First-principles data

Q: What does DFT-r2SCAN give for SrCa3Te3S in Amm2?
A: The volume is 31 Å³ per atom.

Q: What does HISS+SOC give for the niobium tungsten titanium carbide NbWTiC$_3$ in P3m1, #156 (at the lattice parameters of NbWSiC$_3$)?
A: The density of states within about 0.2 eV of the Fermi level is 0.255 states/eV per atom.

Q: What does r²SCAN+SOC give for Cd$_3$Zn$_2$Se$_3$STe in Cm, #8 (remark: doubtful: it includes the strain energy of another functional's geometry)?
A: The formation energy is -0.7 eV per atom.

Q: What does DFT-PBEsol give for the tantalum cobalt silicide TaCoSi in Cmcm, #63?
A: The formation energy is -0.7 eV per atom.

Q: What does DFT-PBEsol give for calcium indate in Fd$\bar{3}$m, #227?
A: The lowest optical phonon at the zone centre (negative if imaginary) is 90.26 cm⁻¹, the mean electronic relative permittivity is 4.074, the long-wavelength refractive index (mean over directions) is 2.018 and the birefringence (extraordinary less ordinary index) is 0.000.

Task: estimate the DFT-HSE06 result for Ba$_2$GaSbO$_6$ in Fm$\bar{3}$m, #225.
Answer: calculated band gap 2.3 eV

Q: What does DFT-r2SCAN give for spinel cadmium indate (-2% equibiaxial strain in (110))?
A: The static dielectric constant is 10.

Q: What does DFT-r2SCAN give for CsCl-type PdLi in Pm$\bar{3}$m, #221 (remark: without LO-TO splitting)?
A: The highest zone-center phonon frequency is 377 cm⁻¹.

Task: estimate the r²SCAN+rVV10 result for the Ir-Ni compound Ir$_2$Ni in P$\bar{3}$m1, #164 (ε = +2% along [11$\bar{2}$0], all other strain components zero).
Answer: calculated band gap 0.0 eV

Q: What does DFT-PBEsol give for aluminium phosphide in P4$_2$/mnm, #136 (-1.5% uniaxial deformation along [001]) (remark: without LO-TO splitting)?
A: The highest zone-center phonon frequency is 466 cm⁻¹.

Task: estimate the DFT-PBEsol result for silver orthophosphate in P$\bar{3}$m1, #164 (remark: doubtful: the gap is so narrow that the bands may be crossed or inverted).
Answer: calculated smallest direct gap 0.774 eV

Task: estimate the DFT (LDA) result for iridium (-1.6% equibiaxial strain in (111)).
Answer: resistivity times mean free path, ρλ (in the basal plane) 3.700 10⁻¹⁶ Ω m², resistivity times mean free path, ρλ (along c) 3.521 10⁻¹⁶ Ω m², energy relative to the unstrained cell 18.97 meV/atom and mean in-plane stress, positive in tension -14.86 GPa

Task: estimate the SevenNet-0 (machine-learned potential) result for ZnB2GeO6 in R-3.
Answer: bulk modulus 151 GPa

Q: What does PBEsol+D3(BJ) give for the Ca-Au-Sn compound CaAu$_2$Sn$_2$ in I4/mmm, #139?
A: The density of states within about 0.2 eV of the Fermi level is 0.322 states/eV per atom.

Q: What does DFT-PBEsol give for HfNiAl5 in P4/mmm?
A: The volume is 16 Å³ per atom.

Q: What does DFT-r2SCAN give for the barium bismuth sulfide BaBiS$_3$ in Imma, #74?
A: The lowest optical phonon at the zone centre (negative if imaginary) is -48.45 cm⁻¹.

Task: estimate the B1WC result for Ca2CdWO6 in R3, No. 146.
Answer: volume 13 Å³ per atom

Q: What does DFT-PBEsol give for B$_3$PAsSb in P3m1, #156?
A: The lowest optical phonon at the zone centre (negative if imaginary) is 102.5 cm⁻¹, the mean electronic relative permittivity is 10.28 and the long-wavelength refractive index (mean over directions) is 3.206.

Q: What does PET-OMAD-S (machine-learned potential) give for Ga$_4$P$_3$Bi in R3m, #160?
A: The shear modulus (Hill average) is 28.85 GPa, the Young's modulus (Hill average) is 75.50 GPa, the elastic constant C11 is 106.1 GPa, the elastic constant C12 is 48.51 GPa, the elastic constant C13 is 39.70 GPa and the elastic constant C33 is 124.1 GPa.

Task: estimate the DFT-r2SCAN result for the Sc-Au compound ScAu$_4$ in I4/m, #87.
Answer: density of states within about 0.2 eV of the Fermi level 0.275 states/eV per atom

Q: What does DFT-PBEsol give for Li$_2$MgC$_2$O$_6$ in R$\bar{3}$m, #166?
A: The mean electron effective mass is 0.94 electron masses.

Task: estimate the DFT-r2SCAN result for the tin silicide Sn$_2$Si$_3$ in R$\bar{3}$m, #166.
Answer: formation energy 0.1 eV per atom

Q: What does AM05 give for Sc$_2$SiSe in R$\bar{3}$m, #166?
A: The formation energy is -1.2 eV per atom.

Task: estimate the PET-OMAD-S (machine-learned potential) result for TaPtGa in F-43m (-1% uniaxial strain along [110]).
Answer: energy relative to the unstrained cell 1.052 meV/atom and uniaxial stress, positive in tension -1.861 GPa

Q: What does DFT-HSE06 give for Ni2PdZn3 in P4/mmm?
A: The density of states within about 0.2 eV of the Fermi level is 0.273 states/eV per atom.

Q: What does r²SCAN+SOC give for In$_2$Ga$_2$N$_3$Sb in R3m, #160 (under 16 GPa) (remark: doubtful)?
A: The density of states within about 0.2 eV of the Fermi level is 0.156 states/eV per atom.

Task: estimate the DFT-r2SCAN result for CaMg5P4 in P-3m1 (+0.8% biaxial strain in the (0001) plane) (remark: without LO-TO splitting).
Answer: highest zone-center phonon frequency 356 cm⁻¹

Task: estimate the SevenNet-0 (machine-learned potential) result for the potassium yttrium indium oxide K$_2$YInO$_4$ in P2/m, #10.
Answer: shear modulus (Hill average) 42.20 GPa, Young's modulus (Hill average) 108.2 GPa, Poisson's ratio (Hill average) 0.282, longitudinal speed of sound in a polycrystal 5.546 km/s, transverse speed of sound in a polycrystal 3.054 km/s and elastic Debye temperature 403.3 K

In experiments on K2CdSnS4 (monoclinic) at ambient pressure, the band gap is 2.2 eV.
Task: estimate the DSH result for K2CdSnS4 in I-42m (at 6 GPa).
Answer: calculated band gap 4.1 eV

Q: What does MACE-MPA-0 (machine-learned potential) give for Cd7Sn in Fm-3m?
A: The formation energy is 0.0 eV per atom.

Q: What does DFT-PBEsol give for Ba2CuNiGe6 in Amm2 (at 4 GPa)?
A: The density of states within about 0.2 eV of the Fermi level is 0.314 states/eV per atom.

Task: estimate the DFT-HSE06 result for Ge$_2$N$_2$O in Imm2, #44 (+0.8% equibiaxial strain in (001)).
Answer: calculated smallest direct gap 4.481 eV